tetragonal (P4mm) BaTiO3(001) sandwiched between RuO2-terminated SrRuO3(001) electrodes under short-circuit conditions, 17 cation planes thick, ending in BaO, cubic perovskite SrRuO3 strained to fit the film, abrupt single-domain model, with Sr in place of all the outermost cations at its top interface, polarized toward the top interface, planes counted from the interface that the polarization points away from; r2SCAN+rVV10 (remark: not checked against measurements); local density of states at the Fermi energy in cation plane 7 9.4e-07 per eV per cation; local density of states at the Fermi energy in cation plane 8 1.5e-06 per eV per cation; local density of states at the Fermi energy in cation plane 9 1.6e-07 per eV per cation; local density of states at the Fermi energy in cation plane 10 1.7e-05 per eV per cation; local density of states at the Fermi energy in cation plane 11 1.7e-06 per eV per cation; local density of states at the Fermi energy in cation plane 12 0.00028 per eV per cation